{"compound": "BiTi4N2S", "space_group": "No. 187", "system": "Sn_{Ti} defect (site 1 of 2), 1-in-16 replacement", "method": "r2SCAN", "substitution energy E_sub [eV]": 6.21}
{"compound": "Al4Cu5", "space_group": "No. 139", "system": "Pd_{Cu} defect (next to 4 Al and 8 Cu), 1-in-15 replacement", "method": "BEEF-vdW", "remark": "doubtful: it includes the strain energy of another functional's geometry", "substitution energy E_sub [eV]": -1.22}
{"compound": "Ga6Pt4Ca", "space_group": "No. 187", "system": "Si_{Ga} defect (5-fold site), 1-in-18 replacement", "method": "PBEsol", "substitution energy E_sub [eV]": -0.16}
{"compound": "Zn2Co3Ge2", "space_group": "No. 166", "system": "Pd_{Co} defect (11-fold site), 1-in-12 replacement", "method": "PBEsol", "substitution energy E_sub [eV]": -0.29}